Formula	Space group	System	Theory	Remark	Result
the reaction O2* → 2 O* on Ir(111) precovered with 1.2 (EtCp) per nm²	-	1.61 nm² cell	harmonic transition-state theory on r2SCAN+rVV10//rev-vdW-DF2	the same calculation in rev-vdW-DF2 missed its lab check on clean surfaces' barriers	log10 of the forward rate constant in s⁻¹ at 200 °C 9.2; log10 of the forward rate constant in s⁻¹ at 300 °C 9.9; log10 of the forward rate constant in s⁻¹ at 400 °C 10.4; log10 of the backward rate constant in site⁻¹ s⁻¹ at 300 °C and unit coverages -10.5
trigonal tungsten carbide W₂C	No. 162	migration of the copper interstitial	r2SCAN meta-GGA	-	QB(Cu, TS) from Bader charge analysis -0.39 e; Cu magnetic moment at the saddle point 0.0 μ_B; V_rel (saddle point) 13.2 Å^3; nearest copper-tungsten distance at the transition state 2.22 Å; nearest copper-carbon distance at the transition state 2.65 Å
gas-phase dissociative ionization e⁻ + ZrPhCl3 → ZrCl3⁺ + Ph + 2 e⁻	-	-	B2GP-PLYP-D3(BJ)//ωB97X-D3(BJ)	not checked against measurements	thermochemical threshold at 0 K 11.42 eV
amorphous In-Ga-Zn oxide (In:Ga:Zn = 1:1:4)	-	O atom (bonded to 1 Ga and 3 Zn; 3.09 Å from the defect) at an O vacancy (charge +2; the missing O was bonded to 1 In, 1 Ga and 2 Zn; nearest metals Ga at 2.0 Å, Zn at 2.1 Å, Zn at 2.6 Å, In at 2.7 Å and Zn at 3.2 Å)	r2SCAN meta-GGA	not checked against measurements; a learned potential made the glass; includes a lasting rearrangement of the glass; without the cell's charged background, about 0.2 eV higher per unit of positive charge; with the core hole its sign may differ	ΔEB(O 1s, initial state) with respect to the pristine-film O average 0.68 eV; initial-state O 1s core-level shift (CLS) from the same atom's binding energy in the pristine structure 0.04 eV
F-43m 3C-SiC with Te impurities filling 3.7% of the Si sites (N_Te = 1.8×10²¹ cm⁻³)	-	ordered neutral dopants, r2SCAN lattice parameters of the pristine host, site symmetry -43m, spin-orbit coupling neglected	r2SCAN meta-GGA	not checked against measurements; another form is close in energy, and other methods may prefer it	εF − εc for the undoped host with a jellium background at matched electron concentration 1.061 eV
Ru(0001)-(2×2) with 0.25 ML of O in hcp sites	-	C atom (bonded to 2 F and C, and to Ru of the surface) of intact adsorbed hexafluorobutadiene, adsorbed at a surface density of 0.99 × 10¹⁴ per cm²	r2SCAN+rVV10	at best metastable, as a reacted form is lower; a bond of the surface opens	d_min(C–F) 1.36 Å; d_max(C–F) 1.38 Å; C–C bond length 1.51 Å; length of the C-Ru bond to the substrate 2.10 Å; z − z(top heavy atom of the adsorbate-free surface) 0.9 Å
amorphous hydrogenated silicon carbide (a-SiC:H) containing 42 at.% hydrogen (Si₄₀C₄₄H₆₀ model)	-	reaction Si-Si + HF → Si-F + H-Si of one molecule with one Si-Si bond, single site chosen for a low-energy TS: bond length 2.4 Å, Si under attack bound to 3 C and 1 Si, departing Si bound to 3 C and 1 Si with angles of 96°, 101° and 118° to that bond	r2SCAN+rVV10	barely checked against measurements; the glass is a bond-switching model; other bonds change too; probably about 0.2 eV too low, to judge by coupled cluster on molecules	ETS (vs. free gas + empty glass) 0.67 eV; reaction barrier measured from the molecule's most stable state beside the bond 1.08 eV
three-coordinate N bonded to three Ge atoms in place of a dangling-bond Ge near the Al₂O₃/Ge(001) boundary	-	d = 0.3 Å into Ge, interface 1: upper Ge(001)/Al₂O₃	HSE06 hybrid DFT	one site in one model; this method missed its lab check	isotropic 73Ge hyperfine parameter at the most spin-polarized atom in charge state +1 -49.0 MHz